Ca2LaPt2PdGa3 (#38), at 9 GPa; WC; density of states within about 0.2 eV of the Fermi level: 0.530 states/eV per atom
Y3PdIn5 (#189), -1.5% uniaxial strain along [1-100]; AM05; density of states within about 0.2 eV of the Fermi level: 0.317 states/eV per atom
Cs2NbBr4I2 (I4/mmm), on the lattice of Rb2NbBr4I2; DFT-PBEsol; density of states within about 0.2 eV of the Fermi level: 0.981 states/eV per atom
Nb2TaAu2 (#139), on the lattice of Nb2VAu2; DFT-PBEsol; density of states within about 0.2 eV of the Fermi level: 0.660 states/eV per atom; shear modulus (Hill average): 82.09 GPa; Young's modulus (Hill average): 222.2 GPa; elastic constant C11: 325.3 GPa; elastic constant C12: 240.3 GPa; elastic constant C13: 200.2 GPa
Ag5Pd3Al (Imm2), +1.2% biaxial strain in the (010) plane; optB88-vdW; density of states within about 0.2 eV of the Fermi level: 0.286 states/eV per atom
WCo2Ni (#123); hybrid DFT (HSE06) (remark: doubtful: the average over energy may be far from the value at the Fermi level itself, and can even change the other way); density of states within about 0.2 eV of the Fermi level: 0.223 states/eV per atom
V5Ru3 (#123), +2.25% biaxial strain in the (001) plane; DFT (LDA); density of states within about 0.2 eV of the Fermi level: 1.161 states/eV per atom
ScPt2Pb (#63); DFT (LDA); density of states within about 0.2 eV of the Fermi level: 0.477 states/eV per atom
WNi4Ag3 (#139); DFT-PBEsol; density of states within about 0.2 eV of the Fermi level: 0.655 states/eV per atom; shear modulus (Hill average): 70.40 GPa; Young's modulus (Hill average): 187.2 GPa; elastic constant C11: 258.2 GPa; elastic constant C12: 145.3 GPa; elastic constant C13: 157.8 GPa
Sc5SiTe4 (#87), +4.5% biaxial strain in the (001) plane; DFT-PBEsol; density of states within about 0.2 eV of the Fermi level: 0.620 states/eV per atom; energy relative to the unstrained cell: 39.41 meV/atom; mean in-plane stress, positive in tension: 5.094 GPa
TiWN (#129); rMS-RPBEl; density of states within about 0.2 eV of the Fermi level: 0.628 states/eV per atom
Pb2ZnSnTe4 (#160); AM05; density of states within about 0.2 eV of the Fermi level: 0.104 states/eV per atom
Cs2TlScCl6 (P4/mmm); rSCAN; density of states within about 0.2 eV of the Fermi level: 0.171 states/eV per atom
WSn2S4Se2 (#156), on the lattice of WV2S4Se2; rev-vdW-DF2; density of states within about 0.2 eV of the Fermi level: 0.265 states/eV per atom
TiW2NiSi4 (#6); DFT (r2SCAN); density of states within about 0.2 eV of the Fermi level: 0.610 states/eV per atom
Hf3SSe2Te3 (#156); TPSS; density of states within about 0.2 eV of the Fermi level: 0.204 states/eV per atom
Pd2AuTe6 (P-31m), -1.2% biaxial strain in the (0001) plane; r2SCAN+rVV10 (remark: doubtful); density of states within about 0.2 eV of the Fermi level: 0.492 states/eV per atom
3R-Ta2CS2 (#166), +3% biaxial strain in the (0001) plane, other dimensions held; OFR2; density of states within about 0.2 eV of the Fermi level: 0.293 states/eV per atom
PdAg2Se (#63), -2.25% biaxial strain in the (001) plane, other dimensions held; hybrid DFT (HSE06); density of states within about 0.2 eV of the Fermi level: 0.096 states/eV per atom
Ru2NiSnSi2 (#123), on the lattice of Ru2NiGeSi2; LAK; density of states within about 0.2 eV of the Fermi level: 0.326 states/eV per atom
Ca5Cd4Sn (#123), on the lattice of Ca5In4Sn; r2SCAN+SOC; density of states within about 0.2 eV of the Fermi level: 0.585 states/eV per atom
Li2LaRuO6 (Fm-3m); BEEF-vdW; density of states within about 0.2 eV of the Fermi level: 0.450 states/eV per atom
Hf5Se4 (#87), on the lattice of Hf5Te4; hybrid DFT (HSE06); density of states within about 0.2 eV of the Fermi level: 0.444 states/eV per atom
Pb7Bi2 (P-31m), -1.6% biaxial strain in the (0001) plane; hybrid DFT (HSE06) (remark: doubtful: the k-mesh, or the interpolation on it, may be too coarse); density of states within about 0.2 eV of the Fermi level: 0.575 states/eV per atom; energy relative to the unstrained cell: 4.796 meV/atom; mean in-plane stress, positive in tension: -1.309 GPa
Ta2NbN3 (#174); DFT-PBEsol; density of states within about 0.2 eV of the Fermi level: 0.109 states/eV per atom
Ta9Cu (#65); r2SCAN-L; density of states within about 0.2 eV of the Fermi level: 1.259 states/eV per atom
Ca2Au4GaGe3 (#115), at 2 GPa; PBEsol+SOC (remark: doubtful: the average over energy may be far from the value at the Fermi level itself, and can even change the other way); density of states within about 0.2 eV of the Fermi level: 0.392 states/eV per atom
Ti5Ni3 (P4/mmm), -1.2% biaxial strain in the (001) plane; MS0; density of states within about 0.2 eV of the Fermi level: 0.890 states/eV per atom
Hf2TiSi2 (C2/m); DFT (LDA); density of states within about 0.2 eV of the Fermi level: 0.646 states/eV per atom
Mn4RhPdNi2 (#65), at 10 GPa; DFT (r2SCAN); density of states within about 0.2 eV of the Fermi level: 0.788 states/eV per atom; spin polarisation near the Fermi level: 20.37 %; largest spin moment on one atom: 3.448 μB
SrSnNb2O6 (R3m), at 4 GPa; WC; density of states within about 0.2 eV of the Fermi level: 0.202 states/eV per atom
Ag4CuNiSn2 (#6), +1% uniaxial strain along [100]; DFT (LDA); density of states within about 0.2 eV of the Fermi level: 0.357 states/eV per atom